PBEsol ΔSCF on HSE06 geometries gives a Hf atom (bonded to 6 O at 1.98 to 2.29 Å; 2.3 Å from the defect's centre; 0.5 Å into the amorphous HfO2 from the interface) at an O vacancy (charge +2; 0.9 Å into the amorphous InGaZnO4 from the interface) in a stack of amorphous HfO2 on amorphous InGaZnO4 (remark: atoms' shifts narrowly missed their lab check; one small model of the interface; includes a wider rearrangement of the stack; the frozen core made Hf's shifts 21% too large in test molecules) a core-level Hf 4f binding-energy shift (relative to the mean line inside the amorphous HfO2 without the defect) of 0.45 eV, an initial-state part of the Hf 4f shift (relative to the mean line inside the amorphous HfO2 without the defect) of 0.45 eV and a final-state (screening) part of the Hf 4f shift (relative to the mean line inside the amorphous HfO2 without the defect) of 0.00 eV.
LAK ΔSCF on r²SCAN geometries predicts that a Hf atom (bonded to 4 O at 1.96 to 2.34 Å, 1 Al at 3.05 Å and 1 La at 3.33 Å; bonded to the added La; 2.8 Å into the monoclinic HfO2(001) from the electrode's outer plane) at La on Ti's site (0.5 Å outside the electrode's outer plane) in a stack of Ti3AlC(001)/monoclinic HfO2(001)/Ti3AlC(001) (remark: atoms' shifts narrowly missed their lab check; one small model of the interface; atoms move off their sites; the stack's own moments are left out; without the defect, a final state screened by an electron from the metal, up to 1 eV under the poorly screened one; a final state screened by an electron from the metal, up to 1 eV under the poorly screened one; the frozen core made Hf's shifts 21% too large in test molecules) has a core-level Hf 4f binding-energy shift (relative to the same atom without the defect) of -0.33 eV.
PBEsol ΔSCF on HSE06 geometries predicts that a Hf atom (bonded to 5 O at 1.95 to 2.42 Å and 1 F at 2.17 Å; bonded to the added F; 0.7 Å into the amorphous HfO2 from the interface) at an O vacancy with added F (charge +1; 1.2 Å into the amorphous HfO2 from the interface) in a stack of non-crystalline HfO2 layer over a non-crystalline SiO2 underlayer (remark: atoms' shifts narrowly missed their lab check; one small model of the interface; includes a wider rearrangement of the stack; the frozen core made Hf's shifts 21% too large in test molecules) has a core-level Hf 4f binding-energy shift (relative to the mean line inside the amorphous HfO2 without the defect) of 0.49 eV, an initial-state part of the Hf 4f shift (relative to the mean line inside the amorphous HfO2 without the defect) of 0.21 eV and a final-state (screening) part of the Hf 4f shift (relative to the mean line inside the amorphous HfO2 without the defect) of 0.28 eV.
r²SCAN ΔSCF gives the hafnium-fluorine pair (HfAl–FO) in sapphire (aluminum oxide) (charge -2, atom: Hf with 5 O at 2.08 to 2.46 Å, 1 F at 2.18 Å and 1 Al at 2.60 Å, part of the defect) (remark: such values missed their lab check, which had only other elements; the frozen core may make Hf's shifts 10 to 20% too large) a core-level Hf 4f binding-energy shift (relative to Hf on Al's site at charge +1) of -4.17 eV, an initial-state part of the Hf 4f shift (relative to Hf on Al's site at charge +1) of -3.54 eV and a final-state (screening) part of the Hf 4f shift (relative to Hf on Al's site at charge +1) of -0.63 eV.
PBEsol ΔSCF on HSE06 geometries gives a Hf atom (bonded to 6 O at 2.04 to 2.21 Å; 4.6 Å from the defect's centre; 0.1 Å into the amorphous InGa3Zn2O8 from the interface) at an O vacancy with added N (charge +5; 0.3 Å into the amorphous InGa3Zn2O8 from the interface) in a stack of non-crystalline HfO2 layer over a non-crystalline InGa3Zn2O8 underlayer (remark: atoms' shifts narrowly missed their lab check; one small model of the interface; includes a wider rearrangement of the stack; atoms move off their sites; the frozen core made Hf's shifts 21% too large in test molecules) a core-level Hf 4f binding-energy shift (relative to the same atom without the defect) of 1.01 eV, an initial-state part of the Hf 4f shift (relative to the same atom without the defect) of 1.06 eV and a final-state (screening) part of the Hf 4f shift (relative to the same atom without the defect) of -0.05 eV.
PBEsol ΔSCF on HSE06 geometries predicts that a Hf atom (bonded to 6 O at 1.98 to 2.21 Å; 2.1 Å from the defect's centre; 6.8 Å into the amorphous HfO2 from the interface) at an O vacancy (charge +2; 6.6 Å into the amorphous HfO2 from the interface) in a stack of HfO2/Si(001) (remark: atoms' shifts narrowly missed their lab check; one small model of the interface; a final state kept from drawing electrons into an empty level; without the defect, a final state kept from drawing electrons into an empty level; the frozen core made Hf's shifts 21% too large in test molecules) has a core-level Hf 4f binding-energy shift (relative to the same atom without the defect) of 0.61 eV, an initial-state part of the Hf 4f shift (relative to the same atom without the defect) of 0.62 eV and a final-state (screening) part of the Hf 4f shift (relative to the same atom without the defect) of -0.01 eV.
PBEsol ΔSCF on r²SCAN geometries predicts that the yttrium-nitrogen pair (YZr–NO) in HfZrO4 (HZO) (space group Pc, no. 7) (polar orthorhombic phase, Hf and Zr in alternate (001) planes, charge 0, on the O site with 2 Hf at 2.04 to 2.13 Å and 1 Zr at 2.17 Å, atom: Hf with 6 O at 2.05 to 2.21 Å and 1 N at 2.14 Å, 2.1 Å from the defect) (remark: such values missed their lab check, which had only other elements; the frozen core may make Hf's shifts 10 to 20% too large) has a core-level Hf 4f binding-energy shift (relative to the perfect crystal) of -0.31 eV.
PBEsol ΔSCF on HSE06 geometries gives a Hf atom (bonded to 1 H at 1.96 Å and 6 O at 1.97 to 2.80 Å; bonded to the added H; 1.3 Å into the orthorhombic Hf0.5Zr0.5O2 from the interface) at an O vacancy with added 2 H (charge 0; 0.3 Å into the amorphous SiO2 from the interface) in a stack of (100)-oriented orthorhombic Hf0.5Zr0.5O2 on amorphous SiO2 (remark: atoms' shifts narrowly missed their lab check; one small model of the interface; the alloy is an ordered stand-in; atoms move off their sites; the frozen core made Hf's shifts 21% too large in test molecules) a core-level Hf 4f binding-energy shift (relative to the mean line inside the orthorhombic Hf0.5Zr0.5O2 without the defect) of -0.26 eV, an initial-state part of the Hf 4f shift (relative to the mean line inside the orthorhombic Hf0.5Zr0.5O2 without the defect) of -0.32 eV and a final-state (screening) part of the Hf 4f shift (relative to the mean line inside the orthorhombic Hf0.5Zr0.5O2 without the defect) of 0.06 eV.
PBEsol ΔSCF on r²SCAN geometries predicts that rhenium replacing hafnium (ReHf) in m-hafnia (charge +3, atom: Hf with 7 O at 2.03 to 2.29 Å, 4.0 Å from the defect) (remark: such values missed their lab check, which had only other elements; the frozen core may make Hf's shifts 10 to 20% too large) has a core-level Hf 4f binding-energy shift (relative to the perfect crystal) of 0.74 eV.